{"compound": "MnFe4Ga", "space_group": "P-1", "system": "(011) surface", "method": "r2SCAN meta-GGA", "work function Φ [eV]": 4.17}
{"compound": "CrTe2", "space_group": "P3m1", "method": "r2SCAN+rVV10", "energetic preference for ferromagnetism over the lowest-lying alternative ordering [meV per magnetic atom]": -13}
{"compound": "SnS2", "space_group": "R-3m", "method": "r2SCAN+rVV10", "shear modulus of elasticity [GPa]": 23, "elastic modulus [GPa]": 57}
{"compound": "RbTiTaO5", "space_group": "Pnma", "method": "HSE06 hybrid DFT", "magnetic moment per atom [μB per atom]": 0.00}